Crystal & Space group & lab value & Theory & Result \\
\hline
Co2Fe3V(PO4)6 & P1 & - & r2SCAN+U & saturation magnetization 0.027 T \\
tetragonal Rh2VGa intermetallic & #139 & - & r²SCAN & saturation magnetization 0.099 T; spin polarization of the density of states at the Fermi level 9 % \\
monoclinic Ni7Cu3 intermetallic & #12 & Cu0.3Ni0.7 (alloy): saturation magnetisation = 0.17 T (150 K, 23.4 nm thick film, at 4.5 kOe, polarized neutron reflectometry) & r²SCAN & saturation magnetization 0.44 T; spin polarization of the density of states at the Fermi level -60 % \\
cubic calcium copper nickel oxide (CaCu3Ni4O12) & #204 & - & r2SCAN+U & saturation magnetization 0.19 T; spin polarization of the density of states at the Fermi level 100 % \\
rhombohedral Ni & #166 & Ni (Fm-3m): saturation magnetisation = 0.6 T (99% purity) & r²SCAN & saturation magnetization 0.81 T; spin polarization of the density of states at the Fermi level -67 % \\
Fe2Si & P-62m & - & r²SCAN & saturation magnetization 1.45 T; spin polarization of the density of states at the Fermi level -70 % \\
monoclinic rubidium plutonium iridium oxide (RbPuIrO6) & #12 & - & r2SCAN+U & saturation magnetization 0.060 T; spin polarization of the density of states at the Fermi level 20 % \\
TlPuV2O8 & C2/m & - & r²SCAN & saturation magnetization 0.16 T \\